DFT results

With PBEsol, quasi-harmonic to first order, we obtain for rhombohedral CaZrN₂ (#166) an average linear thermal expansion coefficient at 300 K (PBEsol) of 9.4 ppm/°C, a mean linear CTE (300–1000 K, PBEsol) of 10.6 ppm/°C, a GGA-PBEsol mean Grüneisen coefficient at 300 K of 1.90 and a PBEsol thermal pressure coefficient at 300 K of 4.79 MPa/K.